Simulation summary

4H-SiC, defect pair of P incorporated on the Si sublattice and O in an interstitial position (P_Si–O_i), 4H polytype, charge 0, spin 1/2, on the hexagonal site of Si, about Cs symmetry, nucleus: C with 1 P at 1.83 Å and 3 Si at 1.84 to 1.90 Å, 1.83 Å from the atom with the most spin by HSE06 (remark: this charge is never the stable one) -> principal ¹³C hyperfine coupling constant of smallest magnitude 59.9 MHz, ¹³C hyperfine principal value A_2 (intermediate in magnitude) 59.9 MHz, largest-magnitude principal value of the ¹³C hyperfine tensor 77.7 MHz, core-polarization contribution to the ¹³C isotropic hyperfine coupling constant -4.62 MHz